| compound | case | theory | remark | reactant adsorption energy (negative if bound) [eV] | final-state energy with the by-product desorbed, referenced to the isolated reactants [eV] | reaction energy ΔE at the best site sampled, with reactants and products at infinite separation [eV] | energy of the adsorbed products relative to the separated reactants, prior to desorption [eV] | desorption energy E_des of the gaseous product [eV] |
|---|---|---|---|---|---|---|---|---|
| α-cristobalite SiO2(101) with 4.9 single silanols per nm² | reaction O-Al(OiPr)2* + H2O → O-Al(OH)(OiPr)* + iPrOH (co-reactant's ligand exchange; following O-H* + Al(OiPr)3 → O-Al(OiPr)2* + iPrOH; the grafted Al is bonded to one O and one OH of the surface), 1.63 nm² cell | RPBE//r2SCAN+rVV10 | not checked against measurements | -0.60 | 0.67 | -0.24 | -0.54 | 1.20 |